{"formula": "CsScGeSe3", "sg": "P21/m", "xc": "r2SCAN+rVV10", "average QTAIM atomic volume of Cs [Å3]": 36.7, "average QTAIM atomic volume of Sc [Å3]": 10.7, "average QTAIM atomic volume of Ge [Å3]": 19.0, "average QTAIM atomic volume of Se [Å3]": 35.4}